At the SevenNet-l3i5 (machine-learned potential) level, thortveitite-type scandium pyrogermanate shows a formation energy from the elements of -2.54 eV/atom.

At the PET-MAD-S 1.6 (machine-learned potential) level, Nb$_5$Ir$_4$Rh (P4/mmm) shows an atomic volume of 15.9 Å³ per atom.

At the DFT (PBEsol) level, Ba$_6$Mg$_6$In$_4$GaGe (P$\bar{6}$2m) shows a density of electronic states g(E) within roughly 0.4 eV on either side of the Fermi level of 0.736 states/eV per atom, a highest Γ-point phonon frequency of the simulation cell of 209.8 cm-1 and an enthalpy of mixing ΔH$_{mix}$ from the P$\bar{6}$2m end members Ba$_3$Mg$_3$In$_2$Ga and Ba$_3$Mg$_3$In$_2$Ge of -1.046 meV/atom.

According to PET-OMat-S (machine-learned potential), the point defect $\mathrm{Li_{Mg}}$ (site 1 of 2) in Mg$_2$HfZrN$_4$ (P2/m) (site fraction 1/8) has a substitution energy of 1.54 eV.

According to DFT (PBEsol), WMoRuCo5 (Amm2) has a lattice parameter along the a axis of 4.087 Å, a unit-cell parameter b of 5.117 Å, a cell length c of 8.873 Å, a ρ of 12.09 g/cm^3, an avg. NN distance r$_{NN}$ of 2.490 Å and a mean bond length at the Ru site for 12-fold coordination of 2.548 Å.

At the DFT (PBEsol) level, the (010) surface of BaN3Cl (P21/m) (6.7 Å film) shows a surface energy per unit area of 0.36 J/m².

According to DFT (PBEsol), CsZnAs (P$\bar{6}$m2) has a m$_h$* (harmonic average over directions) of 0.155 m₀, a Voigt–Reuss–Hill shear modulus of 21.67 GPa, a VRH Young's modulus of 53.40 GPa, an elastic constant C$_{11}$ of 86.29 GPa and an elastic constant C$_{12}$ of 27.63 GPa.

At the r2SCAN meta-GGA level, the (001) surface of Bi2SSe2 (Pnma) (5.8 Å film) shows a CBM depth below vacuum of 4.41 eV.

According to MS-B86bl, the (10-10) surface of PdAuSb2 (P-3m1) (14.7 Å film) has a work function of 4.46 eV.

According to DFT (PBEsol), the point defect $\mathrm{v_{Rh}}^{0}$ (site 2 of 3) in La$_2$Rh$_4$AgAs$_3$ (P$\bar{4}$m2) (30 atoms/cell) (remark: doubtful: it relaxed to a cell whose proportions differ from the given one's by over 8%) has a density of electronic states g(E) within roughly 0.4 eV on either side of the Fermi level of 0.575 states/eV per atom.

At the DFT (PBEsol) level, a (111)-oriented slab of Ag$_3$ZnIn$_8$ (thickness ≈ 11 Å, Al substituted for the outermost In) shows a work function of 4.23 eV.

At the GFN1-xTB (tight binding) level, ordered Bi$_2$Te$_{0.5}$Se$_{2.5}$ (Cm) shows a compression modulus of 48 GPa.

At the HSE06 hybrid DFT level, the (101) surface of Y$_5$RuCu$_4$ (P4/mmm) (10.0-Å-thick slab) (remark: doubtful: it includes the strain energy of another functional's geometry) shows a surface energy per unit area of 1.44 J/m².

According to HSE06 hybrid DFT, the (11-20) surface of CsLaSTe (R3m) (4.5 Å film) has a VBM depth below vacuum of 5.15 eV.

At the mTASK level, the point defect $\mathrm{Sb_{S}}$ in TaPt$_2$SSe$_5$ (P3m1) (site fraction 1/4) shows a density of electronic states g(E) within roughly 0.4 eV on either side of the Fermi level of 0.248 states/eV per atom.

According to SG4, Au$_5$Sn (R32) has a density of electronic states g(E) within roughly 0.4 eV on either side of the Fermi level of 0.270 states/eV per atom.

According to HSE06+D3(BJ), a freestanding sheet of Hf$_2$Pt$_3$S$_7$Se$_3$ (Cm) (1 ML) has a calculated minimum direct energy gap of 1.570 eV and a m$_h$* (harmonic average over directions) of 0.261 m₀.

According to GAM, a neutral H interstitial in Zr8C4O3 (C2/m) (30-atom cell, from the pure elements) (remark: doubtful: it includes the strain energy of another functional's geometry) has a formation energy of -0.14 eV.

At the DFT (PBEsol) level, the (110) surface of Ba$_2$LuWO$_6$ (Fm$\bar{3}$m) (11.7-Å-thick slab) shows a density of electronic states g(E) within roughly 0.2 eV on either side of the Fermi level of 0.391 states/eV per atom.

According to DFT (PBEsol), the (101) surface of Y$_2$Sc$_4$Sn$_3$O$_2$ (I4/mmm) (8.5-Å-thick slab) (remark: doubtful: the gap is so narrow that the bands may be crossed or inverted) has a calculated band gap of 0.02 eV.

At the SevenNet-l3i5 (machine-learned potential) level, CoPd$_3$Ni$_4$ (I4/mmm) shows an atomic volume of 12.7 Å³ per atom.

At the r2SCAN meta-GGA level, Fe$_2$Co$_3$Ni$_4$ (C2/m) shows a formation energy from the elements of -0.06 eV/atom.

According to DFT-LDA, Ag$_2$In$_3$Sn$_2$ (C2/m) has a calculated band gap of 0.00 eV.

At the BEEF-vdW level, the (001) surface of MoRh$_2$ (Pnma) (4.1-Å-thick slab) (remark: doubtful: it includes the strain energy of another functional's geometry) shows a surface energy per unit area of 2.70 J/m².